ScAlO3 (space group P2_1/m, #11) | DFT-r2SCAN (remark: without LO-TO splitting) | ω_max(Γ): 812 cm^-1